Computed values

r2SCAN predicts that GaNaF$_{4}$ (space group Cmc2$_{1}$) has a formation enthalpy of -3.0 eV per atom.
r2SCAN predicts that AlAuGeSe$_{4}$ (space group C2) has a total magnetic moment per atom of 0.0 μ_B/atom.
time-dependent LDA gives hydrogen bromide phase III an energy of the dominant peak in the electron energy-loss spectrum from time-dependent DFT of 19.0 eV.
HSE06 with spin-orbit coupling predicts that CaBiO2Br (space group Cmcm) has a difference between the minimum direct gap and the fundamental gap (HSE06+SOC) of 0.23 eV.
r²SCAN with spin-orbit coupling predicts that Bi$_{2}$Pd$_{2}$Sb (space group R3m) has an average band spin splitting at the Fermi energy calculated with r2SCAN of 176 meV.
phonons alone in r²SCAN, at 300 K predicts that Al$_{4}$ZnNi$_{2}$La (space group Immm) has an electronic mean free path ℓ at T = 300 K calculated with r²SCAN of 12.3 nm.
vdW-DF-cx gives AlGeSe (space group R-3m) an area-normalized exfoliation energy of 16.9 meV/Å².
a learned potential, harmonic, on a structure that the potential relaxed and DFT didn't gives Cu$_{9}$Li$_{4}$K$_{2}$Si$_{5}$ (space group P4/nmm) (element: K) a lowest Γ-point optical phonon frequency from a machine-learned potential (negative if imaginary) of 22 cm-1, a highest zone-centre mode wavenumber from an ML force field neglecting LO/TO splitting of 459 cm-1, a lowest cell-doubling zone-boundary phonon frequency (MLIP, imaginary modes shown as negative) of -5 cm-1 and a phonon ω$_{max}$ (MLIP) of 467 cm-1.
r²SCAN+rVV10 gives LiAlC$_{2}$N$_{4}$ (space group C2/m) a total magnetic moment per atom of 0.0 μ_B/atom.
r²SCAN+rVV10 gives NiCa$_{2}$N$_{2}$ (space group I4/mmm) a calculated band-gap energy of 0.9 eV.
r²SCAN+rVV10 gives Al$_{2}$SrSi (space group Cmcm) a cell volume per atom of 22 Å3/atom.
r2SCAN predicts that Y$_{2}$Se (space group P$\bar{3}$m1) has a spectral bandwidth of optical hyperbolicity of 0.00 eV, a metric chroma (C*) of 3, a CIE 1976 lightness (L*) of 67, an a* of -3, a color coordinate b* of 1 and a minimum principal-axis plasma energy ħω_p,min of 1.44 eV.